Crystal & Case & Theory & Remark & Energy of the transition state relative to the neutral passivated site alone and an electron at the conduction edge of Si [eV] \\
\hline
Si-centred dangling bond with O₂Si back-bonds near the interface of SiO₂ grown on Si(110) & 1.4 Å into the amorphous SiO2 from interface 1, total charge -1, reaction: Si-H → bare Si + H in a nearby bond & HISS & one path at one site in one model; the bonds that change differ from those named; the same calculation in HSE06 missed its lab check & 3.82 \\